DFT results

| Compound | Symmetry | System | Method | Seebeck coefficient calculated with AMSET at 300 K and a hole concentration of 10¹⁹ cm⁻³ [μV K⁻¹] | (S²σ)_max for hole doping (AMSET, T = 300 K) [μW/(cm K²)] | Maximum p-type power factor along the best axis at 300 K from AMSET [μW/(cm K²)] | p-type power factor anisotropy at 300 K (AMSET, best-axis peak over worst-axis value at the same doping) | Maximum p-type thermoelectric figure of merit at 300 K (assumed κ<sub>L</sub>) |
|---|---|---|---|---|---|---|---|---|
| monoclinic BaSe<sub>2</sub>S | P2<sub>1</sub>, no. 4 | temperature: 300, bands: hse06, carriers: holes, doping: 19 | AMSET (r2SCAN's bands fitted to HSE06's, with spin-orbit coupling) | 411 | 12.1 | 22.9 | 3.7 | 0.28 |
| rock-salt MgS | Fm-3m | temperature: 300, bands: hse06, carriers: holes, doping: 19 | AMSET without the carriers' screening of phonons (r2SCAN's bands fitted to HSE06's, with spin-orbit coupling) | 368 | 6.4 | 6.4 | 1.0 | 0.15 |